Within HSE06 on r2SCAN geometries, an O atom (bonded to 1 In and 2 Ga; 3.22 Å from the defect) at an O vacancy (charge +2; the missing O was bonded to 2 In and 2 Zn; nearest metals In at 1.8 Å, Zn at 2.0 Å, Zn at 2.3 Å, In at 3.0 Å and Ga at 3.3 Å) in amorphous multicomponent oxide with In, Ga and Zn cations in a mole ratio of 2:3:1 (remark: such values missed their lab check; a learned potential made the glass) is found to have a quadrupole coupling C_Q of ¹⁷O of 5.68 MHz.
An O atom (bonded to 1 In and 3 Zn at 1.89 to 2.11 Å) in amorphous multicomponent oxide with In, Ga and Zn cations in a mole ratio of 2:1:3 (pristine structure from quench run 4) was studied in r2SCAN with semicore states (remark: such values missed their lab check; a learned potential made the glass), where its quadrupole coupling C_Q of ¹⁷O equals 2.30 MHz.
Within r2SCAN on r2SCAN+rVV10 geometries, a free-standing (111) film of 4 cation layers cut from brookite (Pbca) TiO2 (indexed on a 9.2 × 5.4 × 5.1 Å cell, with 7 H2O taken up on each face per 74 Å² cell) (remark: not checked against measurements; these methods wrongly put other TiO2 phases below rutile) is found to have an energy relative to the bulk rutile (P42/mnm) phase and free H2O at 0 K of -161.7 meV per cation and an energy of the crystal that it was cut from relative to the bulk rutile (P42/mnm) phase of -28.7 meV per cation.
the Ti-O bond-breaking reaction in aqueous etching of Ti silicate by the F⁻ ion (cluster model Ti(OSiH3)2(OH)-OSiH3) (3 extra explicit H2O, [etchant] = 1 M, incoming ligand coordinates to the metal first) was studied in LC-ωPBE-D3(BJ)/SMD//B3LYP-D4 (remark: this method missed its lab check; the metal has fewer neighbors than in many solids, so may react far more easily than its film; the metal may hold too few waters; ωB97M-V's barriers on metals are below measured ones; forms with a further bridge, which can be much lower, were left out), where its Gibbs energy barrier at 25 °C (largest rise from the reactants or any minimum reached first) equals 32.3 kJ/mol and its log10 of the Eyring rate per bond in s⁻¹ (25 °C, 1 mol/L of etchant) equals 7.1.
Randomly placed Ni atoms on Cu sites in CuAl2 (copper dialuminide) (I4/mcm, #140) (6.2 defects per 100 lattice sites, i.e. 19% of the Cu sublattice, static lattice, directionally averaged) was studied in LDA + Kubo-Greenwood on PBEsol geometries (remark: the extrapolation to zero broadening is over 20% unsure; may be somewhat high, as the method gives the perfect crystal a resistivity too), where its residual resistivity equals 3.7 μΩ cm and its residual resistivity per defect concentration equals 0.60 μΩ cm per % of sites.
Within transition-state theory on rev-vdW-DF2//r2SCAN+rVV10, the reaction GeH3SiH3(g) → GeH3* + SiH3* (dissociative adsorption) at the two atoms of one dimer (bare Si and bare Si) on silicon (001)-2x1 passivated with hydrogen except at the sites involved (simulation box cross-sectional area: 2.36 nm2) (remark: r2SCAN+rVV10 missed its lab check on barriers; a lower path may exist) is found to have a log10 of the rate constant of crossing the barrier in s⁻¹ (from the adsorbed state, 800 °C) of 8.8 and a log10 of the rate constant of crossing the barrier in s⁻¹ (from the adsorbed state, 1000 °C) of 9.4.
Within LAK on r2SCAN geometries, a Zn atom (neighbours O at 1.93, 2.05 and 2.31 Å; H at 1.60 Å; nearest metal Ga at 2.83 Å; 1.6 Å from the defect) at interstitial H (charge -1; as H on metal; nearest metals Zn at 1.6 Å, Zn at 1.8 Å, Zn at 2.9 Å, In at 3.3 Å and Ga at 3.5 Å) in amorphous multicomponent oxide with In, Ga and Zn cations in a mole ratio of 1:2:1 (remark: such values missed their lab check; a learned potential made the glass; usually not the lowest form at this charge; includes a lasting rearrangement of the glass; the sign means little, as η is near 1) is found to have a quadrupole coupling C_Q of ⁶⁷Zn of -28.3 MHz and a field-gradient asymmetry η of 0.98.
A Zn atom (bonded to 4 O; 2.58 Å from the defect) at interstitial H (charge -1; as a hydroxyl; nearest metals Ga at 2.3 Å, Zn at 2.6 Å, Ga at 2.6 Å, In at 2.8 Å and Zn at 2.9 Å) in amorphous multicomponent oxide with In, Ga and Zn cations in a mole ratio of 1:4:1 was studied in HSE06 on r2SCAN geometries (remark: such values missed their lab check; a learned potential made the glass; metals trap two of the electrons, and in HSE06 such forms are almost never as stable as charge +1; includes a lasting rearrangement of the glass), where its quadrupole coupling C_Q of ⁶⁷Zn equals -27.0 MHz.
threefold-coordinated C with one dangling bond and three C neighbours, near the SiO2/diamond(111) interface (0.9 Å into the diamond from interface 2) was studied in hybrid DFT (HSE06) (remark: one site in one model; this method failed its lab check on Si and SiC), where its effective correlation energy U (charge 0) equals 3.19 eV.
Within rev-vdW-DF2, the Ti(CH2)(CH3) adsorbate on the Si/Ti-terminated Ti5Si3(0001) facet (remark: the program warned about an electronic state; some starts fell apart, so it may be short-lived) is found to have a longest C-H bond length within the adsorbate of 1.15 Å.
Within PBEsol on HSE06 geometries, N on O's site next to Ti on In's site in bixbyite In2O3 (Ia-3) (charge +1, spin 1/2, on the In site with 6 O at a mean 2.19 Å, about C1 symmetry, nucleus: In with 5 O at 2.14 to 2.22 Å and 1 N at 2.21 Å, 2.21 Å from the atom with the most spin) (remark: this charge is never the stable one; the isotropic part lacks core polarization) is found to have an isotropic ¹¹⁵In hyperfine coupling a of -148 MHz and an axial ¹¹⁵In hyperfine coupling b (A∥ = a + 2b) of -0.80 MHz.
initially bare Cu2O(111), after replacing 2.4 O per nm² by 2 Cl each (1.24 nm² cell) was studied in RPBE//r2SCAN+rVV10 (remark: a rebuilt layer, which a real surface needn't reach), where its shift of the vacuum level from the unmodified surface (against the potential deep in the slab) equals 0.81 eV.